Calculated properties

compound  space group  functional  volume per atom [Å^3/atom]
AsBa2BiLi2  P-6m2  r2SCAN  30.3